First-principles data

PBEsol gives ordered Mg0.75Zn0.25O (Pm-3m, cubic) (+2.4% axial strain along [111] at fixed cross-section) a lowest optical phonon frequency at Γ (imaginary shown as negative) of 174.3 cm^-1, an average high-frequency dielectric constant of 3.768, a n_avg (long-wavelength limit, mean over directions) of 1.941 and an optical birefringence (extraordinary minus ordinary) of 0.014.
EAM (force field) predicts that L12 PtNi3 (Pm-3m, cubic) has a lowest optical phonon frequency at Γ (imaginary shown as negative) of 153.7 cm^-1.
EAM (force field) predicts that Fe2PdNi (P4/mmm) has a lowest optical phonon frequency at Γ (imaginary shown as negative) of 139.8 cm^-1.
PBE+D3(BJ) predicts that AgO4I (I-42m, tetragonal) has a lowest optical phonon frequency at Γ (imaginary shown as negative) of 74.51 cm^-1.
MACE-MPA-0 (machine-learned potential) predicts that Sn4ZnTe5 (I4/mmm, tetragonal) has a lowest optical phonon frequency at Γ (imaginary shown as negative) of -89.09 cm^-1.
PBEsol gives ordered Ca0.5Sr0.5O2 (I422, tetragonal) a lowest optical phonon frequency at Γ (imaginary shown as negative) of 162.5 cm^-1.
GFN1-xTB (tight binding) predicts that ordered Ge0.25Si0.75 (P3m1, trigonal) (cell parameters taken from SnSi3) has a lowest optical phonon frequency at Γ (imaginary shown as negative) of 59.35 cm^-1.
Experimentally, PbTiO3 (P4mm) has an electronic permittivity of 6.25 and a refractive index of 2.75 (tetragonal, at 589 nm). LDA predicts that PbTiO3 (P4mm) has a lowest optical phonon frequency at Γ (imaginary shown as negative) of 73.37 cm^-1, an average high-frequency dielectric constant of 7.619 and a n_avg (long-wavelength limit, mean over directions) of 2.760.
PBEsol gives ScInN2 (P4/mmm) (+2.25% shear strain between [100] and [001]) a lowest optical phonon frequency at Γ (imaginary shown as negative) of 149.4 cm^-1.
PET-OMAD-S (machine-learned potential) gives Pb2CdS2Se (P3m1, trigonal) a lowest optical phonon frequency at Γ (imaginary shown as negative) of 46.72 cm^-1.
MACE-MPA-0+D3(BJ) (machine-learned potential) predicts that InAlPSb (R3m, rhombohedral) (+2% [11-20] uniaxial strain) has a lowest optical phonon frequency at Γ (imaginary shown as negative) of 48.71 cm^-1.
r²SCAN gives CuZnS2 (P3m1, trigonal) a lowest optical phonon frequency at Γ (imaginary shown as negative) of 73.09 cm^-1.
PBEsol gives AlBNAs (R3m) a lowest optical phonon frequency at Γ (imaginary shown as negative) of 151.5 cm^-1.
SevenNet-0+D3(BJ) (machine-learned potential) predicts that HfZr2SiO8 (C2/m, monoclinic) has a lowest optical phonon frequency at Γ (imaginary shown as negative) of 66.83 cm^-1.
PBE gives WMoCuAl5 (P4/mmm) a lowest optical phonon frequency at Γ (imaginary shown as negative) of 87.71 cm^-1.
rVV10 gives ZrPdS4 (P2/m, monoclinic) a lowest optical phonon frequency at Γ (imaginary shown as negative) of -83.43 cm^-1.